Computed values

Compound; Space group; System; Method; Remark; Result
α-Co; #194; -; PBEsol+DMFT; -; "max. long-lived d moment (PM state) 0.638 Bohr magnetons; maximum instantaneous local moment of a d shell 1.583 Bohr magnetons"
(100)-oriented GaAl4PSb4 surface; #44; 8.5-Å-thick slab; r2SCAN; -; E_surf 0.63 J/m2
Zr2GaC; R-3m; (11-20) surface, 9.9 Å film; OFR2; -; workfunction 3.20 eV
MgAl2O4; Cmcm; Ga substituting for Al, 1 in 20; HSE06; -; "cell parameter a 2.778 Å; cell parameter along the b axis 9.184 Å; lattice parameter c 9.378 Å; ⟨dNN⟩ (dopant site, 6-fold coordination) 1.978 Å; atomic volume change ΔΩ/Ω0 0.684 %"
(110)-oriented Zr5Ru4Cu surface; #123; 9.1-Å-thick slab; r2SCAN; -; workfunction 4.20 eV
(010)-oriented SrRhBi surface; #11; 9.0-Å-thick slab; optB88-vdW; -; workfunction 3.70 eV
La6AlCrO2; #225; -; PBEsol+DMFT; -; "max. long-lived d moment (PM state) 4.743 Bohr magnetons; maximum instantaneous local moment of a d shell 4.774 Bohr magnetons"
Ge7Si9; #8; -; HSE06; -; "theoretical largest eigenvalue gap in the neighborhood of the Fermi level 1.026 eV; theoretical ε(lowest unoccupied) − ε(highest occupied) 1.026 eV"
NbCoCuIn; F-43m; -; HSE06; -; theoretical band gap 0.33 eV
(010)-oriented Y2Ni2Sn surface; #71; 5.6-Å-thick slab; PBEsol; -; workfunction 3.87 eV
Hf2ZrNi4Ge2Si2; #44; -; r2SCAN; -; "polycrystalline shear wave velocity 3.439 km/s; Debye temperature ΘD from the average sound velocity 467.6 K"
TiAuIn2; P4/mmm; Ga substituting for In, 1 in 16; PBEsol; -; mean density of states in a window of roughly ±0.4 eV centred on EF 0.543 states/eV per atom
Ruddlesden-Popper Sr3Fe2O7; -; substitutional N on the O site (site 1 of 3), 1 out of 28; optB88-vdW; -; "mean density of states in a window of roughly ±0.4 eV centred on EF 0.298 states/eV per atom; spin polarization P close to the Fermi level -29.51 %; cell spin magnetic moment 25.85 Bohr magnetons; highest spin moment of any atom 2.684 Bohr magnetons"
Mg2AgGa8; #65; substitutional Ge on the Ga site (site 3 of 3), 1 out of 24; r2SCAN; -; "cell parameter a 5.790 Å; cell parameter along the b axis 5.815 Å; lattice parameter c 11.98 Å; ⟨dNN⟩ (dopant site, 10-fold coordination) 2.872 Å; atomic volume change ΔΩ/Ω0 0.397 %"
(010)-oriented MgSbSe2I surface; #12; 8.1-Å-thick slab; HSE06; -; E_surf 0.29 J/m2
Ca4GeTe2S3; C2; -; TPSS; -; "hole conductivity effective mass (directional harmonic mean) 0.616 m0; formation energy referenced to the I4 phases of Ca4GeS5 and Ca4GeTe5 64.56 meV/atom"
LuPo; Fm-3m; (110) surface, 13.0 Å film; r2SCAN; -; "average nearest-neighbor distance ⟨dNN⟩ 3.073 Å; distance between the top and bottom atomic planes of the slab 11.77 Å; minimum atomic pair distance r_min 3.038 Å"
(110)-oriented NiCu3 surface; #123; 7.1-Å-thick slab; r2SCAN; -; mean density of states in a window of roughly ±0.2 eV centred on EF 0.574 states/eV per atom
Sc2Zn3Si; #69; neutral Sc-site vacancy (next to 2 Sc, 4 Si and 8 Zn), 36-atom host supercell; HISS; -; mean density of states in a window of roughly ±0.4 eV centred on EF 0.370 states/eV per atom
YAP (YAlO3); -; substitutional Cd on the Al site, 1 out of 8; r2SCAN; -; "cell spin magnetic moment 1 Bohr magnetons; highest spin moment of any atom 0.182 Bohr magnetons"
(001)-oriented PtCu2 surface; #141; 11.1-Å-thick slab; HSE06; -; theoretical band gap 0.00 eV
Hg2SnGeAsP3; #1; -; r2SCAN; -; formation energy referenced to the I-4 phases of Hg2SnGeAs4 and Hg2SnGeP4 2.888 meV/atom
Rh5Pt; #189; neutral Pt-site vacancy, supercell size: 36 atoms, chemical potential limit: Rh-rich; PBEsol; -; defect formation energy 2.05 eV
SnGe3Si; #8; neutral Si-site vacancy (site 2 of 2), vs. pure elements, 30 atoms/cell; r2SCAN; -; defect formation energy 2.74 eV
Zr3PdAu2Zn3; P-62m; (10-10) surface, 19.3 Å film; HISS; doubtful: it includes the strain energy of another functional's geometry; E_surf 2.04 J/m2
La8Bi3Te4Se; #166; neutral La-site vacancy (next to 3 Bi and 3 Te), vs. pure elements, 32 atoms/cell; r2SCAN; -; defect formation energy 2.38 eV
Rh3Ga4; #166; neutral Rh-site vacancy (11-fold site), supercell size: 28 atoms, chemical potential limit: Rh-rich; LDA; doubtful: it includes the strain energy of another functional's geometry; defect formation energy 1.48 eV
Ta2Ti3WMo10; #47; -; MS1; doubtful: it includes the strain energy of another functional's geometry; formation energy referenced to the P42/mmc phases of TaW2Mo5 and TaTi2Mo5 -27.54 meV/atom
(100)-oriented SrAg2Te2 surface; #139; 6.3-Å-thick slab; HISS; doubtful: it includes the strain energy of another functional's geometry; E_surf 0.75 J/m2
Pt8Ge; I4/mmm; -; HSE06; -; theoretical band gap 0.00 eV
ScCrO4; I41/amd; (110) surface, 4.8 Å film; PBEsol; -; workfunction 5.32 eV
Sc2InAlC; #123; substitutional Zn on the In site, 25% Zn-doped; LDA; -; mean density of states in a window of roughly ±0.4 eV centred on EF 0.349 states/eV per atom